{"compound": "HfW3S4O4", "space_group": "Cmmm", "system": "-0.75% biaxial strain in the (001) plane", "method": "PBE", "average DOS within approximately ±0.4 eV of the Fermi level [states/eV per atom]": 0.414, "E_strained − E_unstrained [meV/atom]": 1.866, "average in-plane stress (σ_xx + σ_yy)/2 (tensile > 0) [GPa]": -2.482}
{"compound": "Ag₂AuIn₃", "space_group": "Amm2", "system": "[100] axis strained uniaxially by +1%", "method": "SevenNet-0 (machine-learned potential)", "E_strained − E_unstrained [meV/atom]": 0.287, "uniaxial tensile stress (negative in compression) [GPa]": 0.438}
{"compound": "MoSe₄Ta", "space_group": "P6̄m2", "method": "rev-vdW-DF2", "average DOS within approximately ±0.2 eV of the Fermi level [states/eV per atom]": 0.439}
{"compound": "K₃SbTe₄", "space_group": "R3c", "method": "PBE", "CBM effective mass [mₑ]": 0.46}
{"compound": "CHf₄N₃", "space_group": "Pm3̄m", "method": "PBE", "mean atomic volume [Å³ per atom]": 11.9}
{"compound": "NaLiV2O6", "space_group": "C2/c", "method": "PBE+U", "net magnetic moment μ [μB per atom]": 0.00}
{"compound": "Fe₂MnNi₈Pt", "space_group": "P4mm", "method": "WC", "average DOS within approximately ±0.4 eV of the Fermi level [states/eV per atom]": 0.848, "spin polarization around the Fermi energy [%]": -40.28, "maximum local spin moment [μ_B]": 3.270}
{"compound": "InScN2", "space_group": "I-42d", "method": "PET-MAD-S 1.6 (machine-learned potential)", "modulus of rigidity (Hill average) [GPa]": 48.70, "Hill-averaged Young's modulus [GPa]": 130.4, "total energy with respect to the P3m1 structure [meV/atom]": 39.85, "Poisson's ratio ν_H in the Hill approximation": 0.339, "polycrystalline longitudinal elastic wave velocity v_l [km/s]": 6.223, "aggregate shear-wave velocity V_S [km/s]": 3.072}
{"compound": "Li₂NbOsSe₆", "space_group": "R3", "method": "RPBE", "average DOS within approximately ±0.2 eV of the Fermi level [states/eV per atom]": 0.669}
{"compound": "C₂CdMgS₆", "space_group": "R3̄", "system": "-0.5% isotropic strain within the (0001) plane", "method": "PBE", "CBM effective mass [mₑ]": 0.50}
{"compound": "O₆RuSnSr₂", "space_group": "I4/m", "system": "[100] axis strained uniaxially by +1.2%", "method": "PBE", "remark": "not the ground state", "mean atomic volume [Å³ per atom]": 13.3}
{"compound": "CrVO4-type O₄PV", "system": "AFM, alternating (001) planes", "method": "PBEsol", "net magnetic moment μ [μB per atom]": 0.00}
{"compound": "BiMnNa", "space_group": "P4/nmm", "method": "PBE", "mean atomic volume [Å³ per atom]": 25.7}
{"compound": "MoSe₄W", "space_group": "P3̄m1", "system": "under 6 GPa", "method": "LDA", "CBM effective mass [mₑ]": 0.44}
{"compound": "AsCl₈Ta", "space_group": "P2", "method": "PET-OMat-S+D3(BJ) (machine-learned potential)", "mean atomic volume [Å³ per atom]": 27.4}
{"compound": "GeBiSbS4", "space_group": "I-4m2", "method": "PBEsol", "mean atomic volume [Å³ per atom]": 23.1}